Calculated properties

Formula, Symmetry, Theory, DOS within ~0.2 eV of EF [states/eV per atom]
orthorhombic HfV2W3, Cmmm, LDA, 0.940